Ba-doped SrTiO3 perovskite (4 Ba replacing Sr per 8 f.u.), one quasi-random cell, (110) film clamped to the lattice of SrRuO3, space group Ama2, pseudocubic axes a ≤ b, single domain at 0 K and fixed strain by r2SCAN+rVV10 with PBEsol's Born charges and ε∞ (remark: this method missed its lab check; functionals give different space groups; for one orientation of the dopants; seems to include a switch that may be irreversible; the cell is polar, so this may be a frozen ferroelectric's response; r2SCAN+rVV10 missed a lab check of how strain shifts anatase's soft mode; omits the quantum motion that keeps real SrTiO3 non-polar) -> change in out-of-plane polarization from 0 to 1 MV/cm, for the softer sign of the field 56.61 μC/cm², out-of-plane Wst at 1 MV/cm (softer field polarity) 2.37 J/cm³
perovskite-type SrZrO3 in which sodium replaces 1 of the strontium atoms and fluorine replaces 1 of the oxygen atoms in 8 formula units, stress-free Pm cell, most stable ordering found, pseudocubic frame with a ≤ b ≤ c, single-domain state at 0 K, strain held fixed by r2SCAN+rVV10 with PBEsol's Born charges and ε∞ (remark: not checked against measurements; the cell is polar, so this may be a frozen ferroelectric's response; its force constants are noisier than usual) -> a-axis polarisation induced by a field of 1 MV/cm in the more polarisable sense 3.04 μC/cm², stored energy density at 1 MV/cm along a (softer field polarity) 1.53 J/cm³
perovskite PbTiO3, (111) film at +2% biaxial strain, space group Cm, pseudocubic axes a ≤ b ≤ c, single domain at 0 K and fixed strain by r2SCAN+rVV10 with PBEsol's Born charges and ε∞ (remark: this method missed its lab check; the cell is polar, so this may be a frozen ferroelectric's response; r2SCAN+rVV10 missed a lab check of how strain shifts anatase's soft mode) -> change in out-of-plane polarization from 0 to 1 MV/cm, for the softer sign of the field 15.45 μC/cm², out-of-plane Wst at 1 MV/cm (softer field polarity) 8.05 J/cm³
perovskite NaTaO3, (001) film at +2% biaxial strain, space group P1, pseudocubic axes a ≤ b, single domain at 0 K and fixed strain by r2SCAN+rVV10 with PBEsol's Born charges and ε∞ (remark: this method missed its lab check; the cell is polar, so this may be a frozen ferroelectric's response; its force constants are noisier than usual; r2SCAN+rVV10 missed a lab check of how strain shifts anatase's soft mode; the soft mode is very sensitive to the pseudopotentials) -> change in out-of-plane polarization from 0 to 1 MV/cm, for the softer sign of the field 6.53 μC/cm², out-of-plane Wst at 1 MV/cm (softer field polarity) 3.29 J/cm³